We ran HSE06 on InAgCsFrCl6 (F-43m, #216) and found that its theoretical energy gap is 2.44 eV.
When linzhiite (iron disilicide) is calculated with rev-vdW-DF2, the theoretical energy gap is 0.00 eV. When FeSi2 (Cmce) is measured, the band gap is 0.88 eV (thermal gap extrapolated to 0 K, intrinsic resistivity).
When AuMgCuZn (F-43m) (on the lattice of AuAgCuZn) is calculated with MS2, the theoretical energy gap is 0.00 eV.
When MgCdSeTe (Cc) is calculated with LC-ωPBE, the theoretical energy gap is 6.84 eV.